Computed values

1. a-Si:H with 10 at.% H (H12Si108 model), one Kr atom, at one cell's lowest site, centred 2.83 Å from the nearest atom of the undisturbed glass, closest contact Kr to Si 3.01 Å, at rest: r²SCAN+rVV10 (remark: a learned potential made the glass) net charge on the Kr atom by Bader partitioning -0.06 e, displacement of the most displaced atom of the amorphous host 0.19 Å, glass deformation energy E_def 0.19 eV